Calculations on La2FeRhSi2 (P-4m2) with DFT (r2SCAN) yield a mean net atomic charge of La from Bader analysis of 1.25 e, a mean net atomic charge of Fe from Bader analysis of -0.06 e, a mean net atomic charge of Rh from Bader analysis of -1.16 e and a mean net atomic charge of Si from Bader analysis of -0.64 e.